| Crystal | Space group | Case | Method | Remark | E_strained − E_unstrained [meV atom⁻¹] | Shear stress τ [GPa] |
|---|---|---|---|---|---|---|
| tetragonal Sr₂TiMnO₆ | No. 123 | shear strain of +3% between the [110] and [001] directions | PET-OMat-S (machine-learned potential) | not the ground state | 3.544 | 3.156 |